crystal	symmetry	case	functional	result
CsGaTe2	C2/c, no. 15	-	DFT (PBEsol)	calculated maximum gap around the Fermi energy 1.435 eV; calculated ε(lowest unoccupied) − ε(highest occupied) 1.435 eV
A-type Sc2O3	-	(0001) face, thickness t = 11.1 Å	DFT (PBE)	VBM depth below vacuum 6.91 eV
Cu6ZnGe	P-6m2	neutral Zn-on-Cu antisite (site 2 of 2), 24-atom cell, from the pure elements	DFT (PBEsol)	defect formation enthalpy ΔHf 0.00 eV
Si3CGe2	P3m1, no. 156	neutral carbon-on-germanium antisite (site 2 of 2), 24-atom simulation cell	DFT (PBEsol)	average DOS within approximately ±0.4 eV of the Fermi level 0.138 states/eV per atom